Calculated properties

OFR2 gives intermetallic Ti₂W₅ (space group R3̄m) a volume of 16 Å³ per atom. PET-OMat-S (machine-learned potential) gives intermetallic ScRhNiCd (space group F4̄3m) a formation energy of -0.4 eV per atom. LDA+SOC gives In₄Sb₃Bi (space group P4̄3m) ((001) in-plane biaxial strain of +4.5%, no out-of-plane cell relaxation) an energy relative to the unstrained cell of 36.92 meV/atom and a mean in-plane stress, positive in tension of 3.444 GPa. BEEF-vdW predicts that HfTi2Pt4Bi4 (space group I-42m) has a hole mass (harmonic mean over directions) of 0.688 m_e.